Calculations on LaScNi$_2$Sn$_2$ (P-3m1) (+1.5% shear strain between [11-20] and [0001]) with r²SCAN yield an electronic density of states near the Fermi level (within about 0.2 eV) of 0.429 states/eV per atom, a strain energy E$_s$ of 0.700 meV/atom and a shear stress τ of 0.716 GPa.
Calculations on TiSi3O8 (P-4) (on the lattice of GeSi3O8) with r²SCAN yield a calculated bandgap energy of 5.12 eV.
Calculations on Nb$_2$RuCu (P4/mmm) with GGA-PBEsol yield a Debye temperature from elastic wave velocities of 369.2 K.
Calculations on cassiterite (tin dioxide) with WC yield a calculated direct gap E$_g$,dir of 0.912 eV. In experiments on it, the band gap is 3.7 eV (rutile).
Calculations on LaYV2O8 (I-4) with r2SCAN0 yield an E$_{mix}$ (ref. YVO$_4$ and LaVO$_4$, both I41/a) of 14.48 meV/atom.
With SevenNet-l3i5 (machine-learned potential), we obtain for MnRuP$_4$ (P2/m) (remark: without LO-TO splitting) a top zone-centre optical mode of 415 cm-1.
Calculations on W$_3$Si$_4$ (I4/mmm) with PET-OMat-S (machine-learned potential) yield a bulk elastic modulus of 222 GPa.
With r²SCAN, we obtain for ordered PbS$_{0.6}$Se$_{0.4}$ (R-3m) (-3% uniaxial strain along [0001]) a calculated bandgap energy of 0.38 eV.
With PET-MAD-S 1.6 (machine-learned potential), we obtain for ditungsten nitride (P6$_3$/mmc) (+3% biaxial strain in the (10-10) plane) a lowest zone-centre optic mode frequency (negative when imaginary) of 75.94 cm-1.
Calculations on SrCaNI (P-3m1) (-1% biaxial strain in the (0001) plane) with GGA-PBEsol yield a cell volume per atom of 23.6 Å³/atom.
Calculations on MgSe$_2$ (Pnnm) (on the lattice of MgTe2) with HSE06 yield a lowest zone-centre optic mode frequency (negative when imaginary) of -33.36 cm-1.
With HSE06, we obtain for VNbP2 (P-3m1) a cell volume per atom of 14.3 Å³/atom.
Calculations on Cu2ZnPbSe4 (I-4) (at 4 GPa) with r²SCAN yield a (V − V$_0$)/V$_0$ of -5.685 %.
Calculations on FrAgHgS$_2$ (I-4m2) with r²SCAN yield a cell volume per atom of 27.7 Å³/atom.
Calculations on K$_2$TeBr$_4$I$_2$ (I4/m) (+1.5% biaxial strain in the (001) plane) with r²SCAN yield a strain energy E$_s$ of 0.678 meV/atom and an average in-plane stress (tensile positive) of 0.183 GPa.
Calculations on MgTiCuZn (F-43m) (+3% biaxial strain in the (110) plane) with HSE06 yield a lowest zone-centre optic mode frequency (negative when imaginary) of 100.5 cm-1.